First-principles data

* MgZn (Pmma): PET-OMAD-S (machine-learned potential) (remark: doubtful: the cell and its end members may not have kept one structure) energy of mixing from Mg and Zn in the P63/mmc structure -76.09 meV/atom